At the PET-OMat-S (machine-learned potential) level, BiGaPt$_2$Zr$_2$ (I$\bar{4}$2d) shows an elastic stiffness constant C$_{44}$ of 60.23 GPa, a Voigt-Reuss-Hill Poisson ratio ν$_{VRH}$ of 0.302, a longitudinal sound speed in the polycrystalline material of 4.258 km/s, a speed of sound (shear waves, polycrystal) of 2.266 km/s and a θ$_D$^el of 270.3 K. According to DFT (PBEsol), GePRb (R3m) has an elastic stiffness constant C$_{13}$ of 15.74 GPa, an elastic stiffness constant C$_{33}$ of 75.52 GPa, an elastic stiffness constant C$_{44}$ of 22.67 GPa, a Voigt-Reuss-Hill Poisson ratio ν$_{VRH}$ of 0.224, a longitudinal sound speed in the polycrystalline material of 4.258 km/s and a speed of sound (shear waves, polycrystal) of 2.540 km/s. According to DFT (PBEsol), As$_2$Cd$_2$PSbSi$_2$ (C2) (uniaxially strained by -1% along [010]) has a lowest optical phonon frequency at Γ (imaginary shown as negative) of 43.79 cm^-1. At the HSE06 hybrid DFT level, Ru2CuAl3 (P4/mmm) shows a volume of 13.2 Å^3/atom. At the r2SCAN meta-GGA level, In2AlGaSe4 (C2) shows a hole effective mass (harmonic mean over directions) of 0.460 m_0. At the mBEEF level, F$_6$RaRb (Pm$\bar{3}$) (ε = +2% along [001], all other strain components zero) shows a density of states within about 0.2 eV of the Fermi energy of 1.445 states/eV per atom. At the PBE0 level, GeSi$_4$Sn (P3m1) shows a computed direct gap E$_g$,dir of 1.626 eV. At the r2SCAN meta-GGA level, PSb$_3$Sc$_4$ (Cmmm) shows a density of states within about 0.2 eV of the Fermi energy of 0.150 states/eV per atom. At the HSE06 hybrid DFT level, MgTe (F-43m) shows a computed direct gap E$_g$,dir of 3.277 eV. When it is measured, the band gap is 3.4 eV (zincblende, direct, low temperature). According to HSE06 hybrid DFT, AuLi$_3$Pt$_2$ (P4/mmm) (external pressure of 3 GPa) has a computed bandgap of 0.00 eV. At the HSE06 hybrid DFT level, AuBrI$_5$Na$_2$Y (P1) shows a computed direct gap E$_g$,dir of 3.553 eV. At the N12 level, Cd$_3$S$_2$Te$_2$Zn (R3m) (remark: doubtful: it includes the strain energy of another functional's geometry) shows a formation energy per atom of -0.45 eV per atom.